With ωB97M-V/SMD//B3LYP-D4, we obtain for TS2, oxidation of In-As by H2O2 in water, cluster In(OH)2(H2O)-AsH2 (model of InAs) (no further explicit waters, etchant at 1 mol/L, multistep oxidation; at this point: 2 H transfers) an In-As Wiberg bond order (bond to the leaving group) of 0.65, an intrinsic atomic orbital (IAO) charge on the In center of 1.46 e and an IAO charge on the leaving As of 0.81 e.